Relaxed structures from a DFT study of these cases:
- an N vacancy with added H near the interface of Si3N4 on the polar faces of GaN
- an N vacancy near the interface of Si3N4 on the polar faces of GaN

They can include metastable forms and reference structures, such as a clean host or a free molecule. Learned potentials proposed many of the starting structures, and made any amorphous part.

A periodic cell (Ga75H22N145Si50, charge +2), relaxed in r2SCAN:
292
Lattice="11.4786 0 0 -0.4415 11.4701 0 -0.2932 -0.2245 23.9293" pbc="T T T"
H 7.212 10.393 0.011
N 10.083 1.227 0.38
N 0.078 6.585 0.534
N 6.687 2.058 0.639
N 0.817 3.466 0.649
N 1.712 0.458 0.738
N 9.198 4.414 0.66
N 6.234 5.064 0.837
N 3.117 5.774 0.813
N 2.176 8.838 0.825
N 10.561 9.654 0.757
N 4.286 11.04 0.811
N 4.068 2.693 0.93
N 8.352 7.416 0.922
N 5.286 8.1 0.903
N 7.392 10.47 1
Ga 8.678 2.525 1.148
Ga 0.393 1.657 1.304
Ga 2.671 4.032 1.287
Ga 10.192 7.85 1.343
Ga 0.872 10.201 1.349
Ga 9.228 10.965 1.309
Ga 3.379 0.923 1.449
Ga 11.028 4.809 1.356
Ga 4.784 6.299 1.431
Ga 1.824 6.999 1.362
Ga 6.461 0.276 1.475
Ga 7.941 5.637 1.506
Ga 3.91 9.305 1.535
Ga 7.015 8.652 1.556
Ga 5.733 3.401 1.733
N 8.74 2.494 3.161
N 0.351 1.733 3.277
N 2.594 3.985 3.297
N 10.995 4.801 3.275
N 1.717 7.076 3.333
N 10.141 7.849 3.296
N 0.834 10.133 3.321
N 9.223 10.934 3.275
N 6.529 0.231 3.393
N 3.469 0.949 3.399
N 7.915 5.575 3.407
N 4.836 6.322 3.393
N 3.917 9.363 3.435
N 7.016 8.627 3.456
N 5.699 3.302 3.566
Ga 10.086 1.241 3.945
Ga 9.233 4.256 3.95
Ga 1.679 0.449 3.987
Ga 7.036 1.986 4.045
Ga 3.876 2.735 4.047
Ga 0.84 3.498 3.953
Ga 3.038 5.779 3.962
Ga -0.031 6.581 3.991
Ga 8.387 7.367 4.031
Ga 2.122 8.855 4.022
Ga 10.554 9.653 3.963
Ga 7.462 10.436 4.009
Ga 6.148 5.108 4.112
Ga 5.243 8.092 4.076
Ga 4.332 11.163 4.071
N 1.692 0.457 5.949
N 10.095 1.231 5.912
N 0.828 3.505 5.913
N 9.229 4.262 5.901
N 3.034 5.795 5.929
N -0.057 6.573 5.936
N 10.54 9.652 5.918
N 7.024 1.982 5.972
N 3.905 2.744 5.985
N 6.136 5.055 6.018
N 8.36 7.354 5.96
N 5.237 8.099 6
N 2.132 8.873 5.963
N 7.458 10.42 5.951
N 4.349 11.165 6.002
Ga 6.565 0.2 6.626
Ga 3.447 0.967 6.632
Ga 0.384 1.734 6.608
Ga 8.785 2.493 6.602
Ga 5.678 3.251 6.609
Ga 2.58 4.024 6.608
Ga 10.996 4.779 6.573
Ga 7.919 5.559 6.579
Ga 4.782 6.31 6.624
Ga 1.721 7.076 6.585
Ga 10.124 7.88 6.597
Ga 7.015 8.627 6.588
Ga 3.897 9.371 6.617
Ga 0.816 10.152 6.623
Ga 9.226 10.917 6.598
N 8.771 2.495 8.544
N 11.003 4.786 8.526
N 7.9 5.564 8.508
N 1.725 7.085 8.527
N 10.122 7.904 8.544
N 7.005 8.626 8.525
N 6.553 0.19 8.574
N 3.451 0.968 8.581
N 0.395 1.727 8.583
N 5.673 3.236 8.553
N 2.582 4.018 8.56
N 4.79 6.29 8.561
N 3.897 9.357 8.553
N 0.825 10.151 8.591
N 9.223 10.911 8.558
Ga 9.221 4.298 9.135
Ga -0.045 6.597 9.136
Ga 8.348 7.356 9.126
Ga 5.24 8.085 9.149
Ga 10.098 1.224 9.2
Ga 7.001 1.977 9.197
Ga 3.903 2.752 9.226
Ga 0.839 3.511 9.242
Ga 6.139 5.019 9.159
Ga 3.015 5.798 9.209
Ga 2.138 8.855 9.223
Ga 7.455 10.395 9.193
Ga 4.321 11.139 9.184
Ga 1.713 0.444 9.287
Ga 10.554 9.679 9.281
N 8.351 7.376 11.04
N 10.074 1.237 11.141
N 9.206 4.334 11.056
N 6.149 4.983 11.109
N -0.054 6.63 11.057
N 5.249 8.045 11.084
N 4.28 11.09 11.119
N 6.999 1.954 11.165
N 3.902 2.757 11.183
N 0.833 3.522 11.241
N 3.007 5.795 11.155
N 2.148 8.829 11.182
N 7.438 10.388 11.158
N 1.729 0.43 11.278
N 10.561 9.74 11.316
Ga 6.484 0.145 11.717
Ga 8.78 2.558 11.701
Ga 10.967 4.863 11.653
Ga 7.878 5.619 11.712
Ga 4.802 6.246 11.704
Ga 10.098 7.895 11.733
Ga 7.002 8.583 11.708
Ga 5.678 3.218 11.779
Ga 1.679 7.048 11.819
Ga 3.933 9.278 11.755
Ga 3.506 0.965 11.861
Ga 0.357 1.71 11.861
Ga 2.604 4.048 11.934
Ga 9.133 10.993 11.866
Ga 0.932 10.103 12.008
H 0.221 1.517 13.403
N 6.094 -0.052 13.547
H 3.853 1.139 13.466
N 8.942 2.939 13.557
N 10.796 5.188 13.589
N 8.081 5.766 13.631
N 5.006 6.087 13.604
N 9.998 7.811 13.635
N 6.977 8.272 13.601
N 1.403 7.122 13.747
N 2.948 4.244 13.822
N 4.053 8.668 13.753
N 9.014 -0.021 13.939
N 5.575 3.124 13.87
H -0.009 4.527 14.001
N 1.572 9.82 13.972
H 6.545 3.361 14.106
Si 9.148 4.562 14.078
Si 8.397 7.408 14.143
H 4.267 9.608 14.123
Si 5.487 7.595 14.193
Si -0.217 6.825 14.258
Si 4.558 4.633 14.355
Si 5.554 1.291 14.541
H 0.44 2.654 14.455
Si 2.381 8.333 14.487
H 9.315 10.953 14.481
Si 6.948 11.15 14.622
Si 8.81 1.695 14.706
N 0.548 3.379 15.172
N 7.226 1.35 15.272
Si 2.177 3.87 15.287
Si 0.903 10.601 15.264
N 1.523 0.807 15.567
N 10.674 10.638 15.681
N 9.202 4.326 15.752
N 4.639 0.422 15.918
N 10.07 1.821 15.917
N 3.36 2.709 15.9
N 5.676 7.625 15.91
N 8.462 7.841 15.856
N 6.582 10.152 15.942
N -0.382 6.765 16.018
N 4.714 4.808 16.096
Si 10.598 3.441 16.165
N 2.789 8.032 16.189
Si -0.12 0.797 16.28
Si 3.031 1.144 16.332
H 9.048 5.127 16.349
N 1.96 5.203 16.448
Si 7.024 8.559 16.437
Si 9.806 7.573 16.881
Si 4.361 7.905 16.908
N 1.293 10.036 16.916
Si 5.252 10.833 16.915
H 6.411 1.986 17.046
Si 4.571 3.316 16.976
Si 3.466 5.353 17.225
Si 0.504 5.74 17.152
Si -0.361 10.192 17.299
N 11.051 4.165 17.635
Si 2.507 9.164 17.615
N 4.245 9.551 17.565
N 5.719 2.333 17.722
H 6.767 6.079 17.835
N 10.315 8.895 17.928
N -0.159 0.316 18.015
N 2.682 1.294 18.034
N 9.383 6.424 18.079
N 4.057 6.672 18.116
N 6.822 0.083 18.187
N 3.563 3.96 18.242
N 7.059 8.723 18.157
H 2.092 0.573 18.425
H 8.805 2.108 18.397
N 0.598 6.722 18.604
Si 7.895 6.027 18.774
Si 7.337 10.315 18.865
Si 2.78 2.692 18.995
Si 9.93 3.902 19.02
N 9.566 2.191 19.076
H 0.534 3.034 19.108
Si 5.928 1.251 19.15
N 8.271 4.438 19.291
Si 10.275 0.654 19.376
Si 10.547 6.498 19.359
N 2.087 8.876 19.366
N 8.938 10.624 19.458
Si 10.098 9.279 19.617
Si 6.461 8.106 19.724
Si 4.253 6.27 19.836
N 1.231 3.02 19.867
Si 1.593 7.291 19.941
N 4.897 0.023 20
N 10.874 4.944 20.056
N 5.378 4.916 20.251
N 2.535 5.85 20.267
N 7.49 6.865 20.255
N 9.909 7.759 20.312
N 4.855 7.906 20.288
N 6.578 9.747 20.307
N 3.611 2.442 20.444
N 6.345 2.483 20.371
Si 7.067 4.071 20.428
Si 1.096 4.733 20.575
N -0.049 9.902 20.577
Si 1.683 10.094 20.645
N 2.091 0.381 20.808
Si 4.738 9.724 20.799
Si 4.89 3.386 20.877
Si 3.75 0.824 20.975
N 10.832 0.893 21.083
H -0.456 10.672 21.117
Si 0.928 1.595 21.209
Si 8.709 7.372 21.466
H 0.129 8.168 21.536
N 0.716 7.333 21.568
N 3.112 9.876 21.707
Si 7.216 10.043 21.91
H 7.42 0.867 21.961
N 8.242 0.269 22.079
N 7.42 4.382 22.139
N 0.78 4.73 22.272
N 8.224 8.752 22.307
Si 9.658 1.244 22.444
N 9.978 3.017 22.439
N 9.592 6.04 22.365
N 5.511 10.005 22.422
N 4.321 0.878 22.584
N 4.881 3.568 22.576
H 5.546 6.19 22.626
Si -0.121 6.191 22.661
Si 0.251 3.21 22.85
Si 8.982 4.433 22.812
Si 5.948 4.825 23.006
Si 4.071 10.699 23.002
Si 4.845 2.159 23.519
H 1.968 8.605 23.734
H 10.185 9.407 23.666
H 7.999 7.333 23.84
H 5.015 7.939 23.813

A periodic cell (Ga75H22N145Si50, charge +2), relaxed in r2SCAN:
292
Lattice="11.4786 0 0 -0.4415 11.4701 0 -0.2932 -0.2245 23.9293" pbc="T T T"
H 7.2 10.388 0.005
N 10.096 1.221 0.382
N 0.072 6.594 0.539
N 6.686 2.06 0.63
N 0.807 3.47 0.671
N 9.196 4.42 0.662
N 1.719 0.461 0.793
N 6.221 5.064 0.81
N 3.114 5.774 0.813
N 2.18 8.839 0.814
N 10.56 9.656 0.75
N 4.286 11.041 0.807
N 4.065 2.693 0.909
N 8.343 7.418 0.913
N 5.283 8.099 0.893
N 7.39 10.468 0.993
Ga 8.672 2.533 1.129
Ga 0.318 1.717 1.335
Ga 2.663 4.037 1.284
Ga 10.18 7.838 1.334
Ga 9.218 10.966 1.303
Ga 11.018 4.829 1.357
Ga 4.784 6.297 1.419
Ga 1.816 6.99 1.356
Ga 0.852 10.119 1.388
Ga 6.474 0.279 1.466
Ga 3.471 0.941 1.491
Ga 7.927 5.637 1.49
Ga 7.011 8.651 1.55
Ga 3.918 9.301 1.53
Ga 5.735 3.407 1.714
N 8.74 2.492 3.153
N 0.355 1.72 3.271
N 2.591 3.983 3.293
N 10.991 4.8 3.278
N 1.712 7.08 3.328
N 10.137 7.851 3.29
N 0.832 10.142 3.315
N 9.22 10.932 3.269
N 6.524 0.233 3.385
N 3.458 0.946 3.402
N 7.907 5.575 3.394
N 4.833 6.322 3.383
N 7.011 8.627 3.45
N 3.913 9.364 3.429
N 5.693 3.301 3.549
Ga 10.074 1.237 3.949
Ga 9.226 4.259 3.946
Ga 1.675 0.449 4.015
Ga 7.033 1.989 4.04
Ga 0.837 3.504 3.955
Ga 3.037 5.782 3.959
Ga -0.036 6.581 3.993
Ga 8.38 7.365 4.027
Ga 2.127 8.849 4.027
Ga 10.54 9.649 3.967
Ga 7.455 10.434 4.009
Ga 3.876 2.746 4.053
Ga 6.143 5.107 4.106
Ga 5.241 8.088 4.075
Ga 4.338 11.156 4.076
N 10.092 1.231 5.907
N 0.823 3.502 5.907
N 9.222 4.262 5.895
N 3.029 5.793 5.923
N -0.061 6.573 5.933
N 10.537 9.652 5.913
N 7.453 10.42 5.946
N 1.687 0.456 5.954
N 7.019 1.981 5.965
N 3.901 2.742 5.982
N 6.13 5.053 6.01
N 8.354 7.354 5.954
N 5.232 8.099 5.995
N 2.127 8.874 5.959
N 4.345 11.164 5.999
Ga 6.562 0.201 6.63
Ga 3.447 0.967 6.641
Ga 0.377 1.736 6.617
Ga 8.779 2.494 6.603
Ga 5.676 3.251 6.612
Ga 2.576 4.024 6.611
Ga 10.989 4.779 6.573
Ga 7.912 5.558 6.579
Ga 4.778 6.308 6.625
Ga 1.716 7.074 6.587
Ga 10.118 7.878 6.599
Ga 7.01 8.627 6.59
Ga 3.894 9.37 6.622
Ga 0.81 10.147 6.633
Ga 9.22 10.916 6.601
N 8.765 2.494 8.539
N 5.668 3.235 8.55
N 10.997 4.784 8.52
N 7.893 5.563 8.504
N 1.721 7.083 8.523
N 10.116 7.904 8.54
N 6.999 8.627 8.523
N 6.547 0.19 8.571
N 3.446 0.965 8.58
N 0.388 1.726 8.58
N 2.577 4.016 8.557
N 4.785 6.288 8.557
N 3.892 9.356 8.55
N 0.818 10.147 8.588
N 9.216 10.91 8.555
Ga 9.215 4.298 9.137
Ga -0.051 6.595 9.136
Ga 8.342 7.355 9.128
Ga 10.09 1.223 9.204
Ga 6.995 1.977 9.202
Ga 3.898 2.75 9.232
Ga 0.834 3.51 9.247
Ga 6.134 5.017 9.166
Ga 3.011 5.797 9.213
Ga 5.235 8.082 9.154
Ga 2.134 8.853 9.227
Ga 7.448 10.395 9.201
Ga 4.316 11.137 9.194
Ga 1.706 0.441 9.289
Ga 10.547 9.679 9.288
N 8.344 7.375 11.037
N 10.064 1.236 11.138
N 9.201 4.334 11.053
N 6.143 4.979 11.111
N -0.059 6.629 11.052
N 5.243 8.041 11.084
N 4.275 11.088 11.122
N 6.993 1.955 11.164
N 3.896 2.752 11.18
N 0.828 3.52 11.239
N 3.003 5.793 11.153
N 2.143 8.827 11.178
N 7.428 10.391 11.162
N 1.716 0.425 11.263
N 10.553 9.739 11.313
Ga 6.473 0.15 11.731
Ga 8.774 2.559 11.704
Ga 10.962 4.863 11.658
Ga 7.873 5.618 11.717
Ga 4.796 6.242 11.715
Ga 10.092 7.893 11.733
Ga 6.996 8.582 11.711
Ga 5.669 3.213 11.788
Ga 1.673 7.046 11.82
Ga 3.928 9.276 11.761
Ga 3.487 0.96 11.876
Ga 0.351 1.705 11.859
Ga 2.603 4.044 11.939
Ga 9.125 10.995 11.878
Ga 0.928 10.1 12.011
H 0.215 1.504 13.396
H 3.752 1.113 13.457
N 6.091 -0.019 13.562
N 8.936 2.942 13.556
N 10.791 5.192 13.586
N 8.078 5.768 13.631
N 5.007 6.084 13.612
N 9.993 7.814 13.63
N 6.974 8.273 13.599
N 1.399 7.122 13.74
N 4.053 8.668 13.749
N 2.954 4.244 13.817
N 9.014 -0.017 13.939
N 5.575 3.119 13.881
H -0.016 4.529 14.005
N 1.57 9.816 13.959
H 6.547 3.363 14.105
Si 9.145 4.565 14.082
Si 8.395 7.41 14.146
H 4.263 9.606 14.127
Si 5.486 7.594 14.198
Si -0.22 6.829 14.26
H 0.443 2.651 14.448
Si 4.557 4.631 14.372
Si 2.378 8.331 14.486
H 9.315 10.957 14.484
Si 5.586 1.313 14.59
Si 6.95 11.158 14.631
Si 8.821 1.704 14.715
N 0.547 3.386 15.154
N 7.245 1.357 15.297
Si 2.173 3.878 15.282
Si 0.902 10.6 15.252
N 1.523 0.804 15.549
N 10.672 10.638 15.663
N 9.2 4.322 15.751
N 4.642 0.44 15.931
N 10.085 1.828 15.912
N 3.353 2.714 15.897
N 5.677 7.629 15.911
N 8.46 7.843 15.855
N 6.581 10.157 15.945
N -0.384 6.779 16.012
N 4.706 4.806 16.112
Si 10.61 3.452 16.168
N 2.792 8.036 16.181
Si -0.113 0.797 16.271
Si 3.015 1.154 16.342
H 9.044 5.117 16.356
N 1.956 5.234 16.408
Si 7.024 8.563 16.439
Si 9.805 7.575 16.88
Si 4.36 7.908 16.907
N 1.288 10.025 16.899
Si 5.251 10.839 16.925
Si 4.53 3.322 17.009
H 6.395 2.026 17.105
Si 0.507 5.748 17.147
Si 3.441 5.364 17.222
Si -0.366 10.186 17.28
N 11.077 4.201 17.611
Si 2.504 9.167 17.616
N 4.242 9.554 17.559
N 5.675 2.339 17.764
H 6.795 6.054 17.854
N 10.306 8.902 17.922
N -0.15 0.303 17.997
N 2.613 1.302 18.024
N 9.401 6.433 18.083
N 4.05 6.676 18.113
N 6.808 0.087 18.198
N 3.492 3.977 18.242
N 7.062 8.729 18.157
H 1.929 0.628 18.347
H 8.748 2.154 18.509
N 0.619 6.746 18.591
Si 7.93 6.003 18.788
Si 7.339 10.323 18.867
Si 2.693 2.703 19.01
Si 10.047 3.882 19.025
N 9.601 2.198 19.064
Si 5.894 1.244 19.175
N 8.347 4.428 19.313
Si 10.294 0.663 19.354
Si 10.575 6.505 19.356
N 2.1 8.881 19.373
N 8.942 10.638 19.453
Si 10.103 9.288 19.611
Si 6.482 8.096 19.718
Si 4.26 6.249 19.827
Si 1.611 7.281 19.946
N 4.908 -0.057 20.019
N 1.307 3.014 20.035
N 10.921 4.966 20.064
N 5.417 4.891 20.218
N 3.793 2.338 20.263
N 2.554 5.852 20.286
N 7.512 6.862 20.259
N 9.928 7.768 20.313
N 4.876 7.89 20.285
N 6.6 9.733 20.315
N 6.436 2.448 20.398
Si 7.13 4.043 20.421
Si 1.126 4.662 20.589
N -0.045 9.921 20.567
Si 1.687 10.102 20.643
Si 4.947 3.354 20.827
Si 4.749 9.694 20.797
N 2.091 0.392 20.861
Si 3.764 0.792 20.944
N 10.848 0.905 21.072
H -0.445 10.721 21.071
Si 0.935 1.676 21.151
Si 8.726 7.377 21.46
H 0.142 8.181 21.546
N 0.728 7.346 21.583
N 3.109 9.852 21.728
H 7.457 0.872 21.853
Si 7.234 10.037 21.91
N 8.252 0.268 22.088
N 7.42 4.387 22.144
N 0.776 4.736 22.3
N 8.246 8.751 22.325
Si 9.673 1.251 22.4
N 9.595 6.044 22.37
N 5.526 9.988 22.433
N 9.965 3.02 22.451
N 4.869 3.555 22.534
N 4.305 0.868 22.578
Si -0.116 6.192 22.645
H 5.513 6.186 22.601
Si 8.981 4.441 22.808
Si 0.244 3.211 22.855
Si 5.933 4.823 22.967
Si 4.085 10.688 22.984
Si 4.847 2.158 23.486
H 1.503 0.252 23.703
H 1.965 8.597 23.722
H 10.174 9.395 23.659
H 7.994 7.346 23.829
H 5.015 7.944 23.802

A periodic cell (Ga75H22N145Si50), relaxed in r2SCAN:
292
Lattice="11.4786 0 0 -0.4415 11.4701 0 -0.2932 -0.2245 23.9293" pbc="T T T"
H 7.368 10.356 0.028
N 10.188 1.24 0.387
N 0.1 6.56 0.508
N 9.251 4.364 0.637
N 0.963 3.464 0.721
N 1.783 0.444 0.777
N 7.059 1.963 0.802
N 6.212 5.027 0.795
N 2.228 8.837 0.817
N 10.608 9.63 0.76
N 4.34 11.097 0.817
N 3.138 5.75 0.871
N 8.381 7.358 0.922
N 5.323 8.088 0.915
N 4.021 2.723 0.989
N 7.477 10.41 1.027
Ga 8.798 2.48 1.244
Ga 0.465 1.661 1.284
Ga 11.085 4.766 1.28
Ga 1.848 7.002 1.337
Ga 10.217 7.813 1.322
Ga 0.919 10.191 1.35
Ga 9.294 10.969 1.311
Ga 4.819 6.276 1.45
Ga 6.577 0.277 1.453
Ga 3.449 0.919 1.49
Ga 5.832 3.204 1.47
Ga 2.703 4.066 1.536
Ga 7.945 5.564 1.461
Ga 3.971 9.336 1.504
Ga 7.065 8.614 1.554
N 11.048 4.792 3.243
N 0.413 1.727 3.289
N 8.859 2.493 3.261
N 1.753 7.081 3.33
N 10.176 7.835 3.287
N 0.876 10.128 3.328
N 9.283 10.931 3.287
N 6.585 0.196 3.407
N 3.524 0.947 3.432
N 5.744 3.27 3.419
N 7.953 5.546 3.377
N 4.874 6.317 3.409
N 3.961 9.361 3.421
N 2.638 4.002 3.455
N 7.062 8.61 3.46
Ga 1.729 0.449 3.985
Ga 10.157 1.23 3.977
Ga 7.083 1.988 3.98
Ga 3.977 2.732 4.046
Ga 0.858 3.489 3.979
Ga 9.293 4.258 3.951
Ga 6.177 5.04 4.04
Ga 3.08 5.813 4.002
Ga 0.007 6.565 3.968
Ga 8.419 7.336 4.006
Ga 2.168 8.856 4.008
Ga 10.595 9.637 3.954
Ga 7.512 10.425 4.001
Ga 5.287 8.088 4.064
Ga 4.396 11.153 4.065
N 10.139 1.218 5.944
N 7.056 1.981 5.944
N 0.85 3.501 5.94
N 9.266 4.27 5.912
N -0.025 6.568 5.928
N 8.388 7.343 5.948
N 10.573 9.642 5.918
N 1.726 0.455 5.957
N 3.951 2.741 5.992
N 6.163 5.037 5.976
N 3.064 5.807 5.959
N 5.269 8.097 5.996
N 2.166 8.872 5.959
N 7.497 10.412 5.954
N 4.385 11.157 6.006
Ga 6.602 0.204 6.604
Ga 3.485 0.963 6.622
Ga 0.419 1.728 6.622
Ga 8.812 2.49 6.581
Ga 5.721 3.244 6.598
Ga 2.615 4.02 6.596
Ga 11.023 4.782 6.581
Ga 7.937 5.551 6.558
Ga 4.827 6.302 6.606
Ga 1.744 7.083 6.585
Ga 10.15 7.87 6.582
Ga 7.047 8.623 6.574
Ga 3.929 9.368 6.61
Ga 0.847 10.148 6.614
Ga 9.259 10.906 6.6
N 8.787 2.497 8.535
N 5.695 3.238 8.548
N 11.018 4.79 8.534
N 7.909 5.565 8.496
N 1.737 7.09 8.529
N 10.135 7.904 8.536
N 7.02 8.628 8.517
N 3.913 9.356 8.55
N 6.572 0.193 8.563
N 3.47 0.968 8.577
N 0.413 1.728 8.595
N 2.6 4.018 8.556
N 4.812 6.289 8.55
N 0.84 10.15 8.585
N 9.239 10.908 8.563
Ga 9.231 4.301 9.124
Ga -0.033 6.601 9.134
Ga 8.359 7.356 9.113
Ga 5.255 8.084 9.14
Ga 10.11 1.226 9.194
Ga 7.018 1.978 9.19
Ga 3.921 2.752 9.215
Ga 0.856 3.515 9.24
Ga 6.154 5.019 9.156
Ga 3.033 5.801 9.196
Ga 2.153 8.86 9.22
Ga 7.467 10.397 9.188
Ga 4.34 11.141 9.175
Ga 1.73 0.443 9.281
Ga 10.568 9.679 9.277
N 9.206 4.343 11.047
N 8.348 7.384 11.029
N 10.071 1.243 11.135
N 6.149 4.988 11.107
N 3.009 5.804 11.143
N -0.057 6.639 11.054
N 5.247 8.048 11.076
N 4.283 11.096 11.111
N 6.999 1.961 11.159
N 3.905 2.761 11.172
N 0.833 3.529 11.237
N 2.147 8.837 11.177
N 7.434 10.396 11.157
N 1.728 0.431 11.264
N 10.56 9.747 11.312
Ga 6.48 0.156 11.723
Ga 8.78 2.566 11.694
Ga 10.966 4.871 11.65
Ga 7.877 5.629 11.706
Ga 4.801 6.251 11.705
Ga 10.092 7.904 11.728
Ga 6.998 8.59 11.701
Ga 3.933 9.285 11.748
Ga 5.676 3.222 11.781
Ga 1.677 7.054 11.815
Ga 3.499 0.968 11.859
Ga 0.359 1.712 11.85
Ga 2.607 4.054 11.923
Ga 9.128 11.001 11.868
Ga 0.93 10.109 12.009
H 3.774 1.133 13.448
H 0.215 1.51 13.387
N 8.924 2.955 13.545
N 6.075 -0.015 13.551
N 10.775 5.21 13.578
N 8.064 5.786 13.623
N 4.995 6.099 13.605
N 9.972 7.833 13.626
N 6.956 8.288 13.591
N 1.379 7.138 13.733
N 4.033 8.684 13.74
N 2.934 4.27 13.8
N 8.992 -0.005 13.936
N 5.557 3.136 13.87
H -0.034 4.547 14.002
N 1.541 9.827 13.963
H 6.526 3.378 14.109
Si 9.129 4.58 14.069
Si 8.374 7.429 14.145
H 4.243 9.62 14.12
Si 5.466 7.613 14.192
Si -0.242 6.848 14.255
H 0.426 2.653 14.434
Si 4.536 4.647 14.363
Si 2.356 8.347 14.481
H 9.292 10.972 14.486
Si 5.553 1.32 14.572
Si 6.927 11.174 14.631
Si 8.796 1.717 14.705
N 0.524 3.398 15.129
N 7.218 1.376 15.279
Si 2.146 3.9 15.262
Si 0.859 10.596 15.261
N 1.481 0.803 15.533
N 9.177 4.332 15.735
N 10.63 10.638 15.676
N 4.612 0.451 15.911
N 10.066 1.837 15.891
N 3.32 2.724 15.861
N 5.647 7.656 15.903
N 8.428 7.867 15.854
N 6.552 10.183 15.949
N -0.418 6.801 16.004
Si 10.587 3.457 16.145
N 4.671 4.818 16.099
N 2.76 8.056 16.169
Si -0.15 0.798 16.279
Si 2.98 1.166 16.31
H 9.028 5.126 16.343
N 1.919 5.259 16.382
Si 6.992 8.588 16.446
Si 9.77 7.59 16.885
Si 4.325 7.931 16.899
N 1.241 10.025 16.906
Si 5.218 10.866 16.935
Si 4.483 3.33 16.996
H 6.364 2.049 17.113
Si 0.471 5.764 17.136
Si 3.403 5.382 17.209
Si -0.411 10.195 17.301
N 11.049 4.213 17.582
Si 2.462 9.173 17.626
N 4.198 9.576 17.552
N 5.627 2.354 17.754
H 6.772 6.051 17.783
N 10.256 8.911 17.94
N -0.202 0.315 18.002
N 2.575 1.319 17.977
N 9.362 6.43 18.067
N 4.014 6.697 18.092
N 6.757 0.113 18.215
N 3.425 3.983 18.203
N 7.008 8.753 18.159
H 1.976 0.601 18.359
N 0.561 6.747 18.581
Si 7.876 6.005 18.753
H 8.573 2.196 18.886
Si 7.279 10.342 18.893
N 9.575 2.223 19.049
Si 2.628 2.708 18.98
Si 9.992 3.905 18.97
Si 5.832 1.284 19.201
N 8.292 4.441 19.312
Si 10.254 0.672 19.375
Si 10.521 6.508 19.361
N 2.034 8.879 19.366
N 8.889 10.652 19.467
Si 10.038 9.287 19.64
Si 6.414 8.108 19.723
Si 4.208 6.272 19.817
Si 1.557 7.271 19.943
N 4.865 -0.021 20.024
N 1.235 3.001 19.99
N 10.863 4.957 20.047
N 3.745 2.346 20.209
N 5.355 4.919 20.15
N 2.51 5.849 20.237
N 7.443 6.853 20.212
N 9.847 7.755 20.315
N 4.807 7.913 20.287
N 6.542 9.733 20.326
N 6.372 2.512 20.391
Si 7.039 4.119 20.429
Si 1.065 4.636 20.554
N -0.118 9.891 20.612
Si 1.618 10.113 20.633
N 2.002 0.39 20.673
Si 4.874 3.39 20.801
Si 4.677 9.741 20.825
Si 3.658 0.792 20.9
N 10.786 0.904 21.095
H -0.504 10.699 21.116
Si 0.876 1.653 21.161
H 9.725 3.007 21.239
Si 8.647 7.317 21.46
H 0.074 8.117 21.547
N 0.662 7.284 21.55
N 3.044 9.92 21.712
Si 7.147 9.999 21.94
N 7.259 4.526 22.145
N 8.244 0.149 22.199
N 9.5 2.913 22.224
N 0.805 4.673 22.264
N 9.551 5.975 22.345
N 8.103 8.656 22.327
N 5.432 10.097 22.426
H 7.437 0.725 22.463
Si 9.628 1.189 22.474
N 4.636 3.685 22.47
N 4.012 0.996 22.568
Si -0.14 6.093 22.634
H 5.326 6.231 22.656
Si 8.837 4.41 22.81
Si 1.267 3.151 22.974
Si 5.772 4.859 22.978
Si 4 10.854 22.997
Si 3.578 2.552 23.199
H 2.008 8.622 23.725
H 10.255 9.399 23.668
H 8.014 7.304 23.842
H 5.057 7.914 23.824
